DFT results

1. Zr2Cu2Zn15 (R-3m), (10-14) surface: r2SCAN surface energy σ 1.36 J/m2
2. CaReO₄ (#63), (130) slab: r2SCAN surface energy σ 0.93 J/m2
3. Nb₆O (#2), (111) slab: r2SCAN surface energy σ 2.35 J/m2
4. La3Mg3Ni2Cu (P-62m), (11-20) surface, another cut, no spin: r2SCAN surface energy σ 0.97 J/m2